Calculated properties

Q: What does r2SCAN with HSE06 band edges give for Al on Zn's site in Cd2ZnS3 in Imm2 (in the growth that favours it most)?
A: The formation energy with Fermi level at valence band top (charge +1) is -1.87 eV and the formation energy with Fermi level at valence band top (charge 0) is 0.47 eV.

Q: What does r2SCAN with HSE06 band edges give for a F vacancy in Cu1 F1 Se1 Sr1 in P4/nmm (under the most favorable growth conditions for the defect)?
A: The formation energy with Fermi level in mid gap is 2.05 eV.